Calculated properties

rev-vdW-DF2 gives Cp adsorbed on Rh(211) a d(C_ads–Rh_surf), shortest of 2.17 angstrom and a d_max(C-C) within the adsorbate of 1.48 angstrom.